The recoil ejection of Cl from the surface of Si(110), with one H on each top Si atom, then modified (added HCl: 2.4 per nm²) (kick along the outward normal to the Cl atom, which has 1 Cl-Si bond to the surface and lies 1.01 Å below the highest atom, 1.25 nm² cell at 0 K) was studied in r2SCAN molecular dynamics (remark: this method missed its lab check on differences between elements' cohesive energies), where its Eth for recoil ejection equals 9.07 eV and its threshold recoil energy as a multiple of the removal energy without relaxation equals 1.99.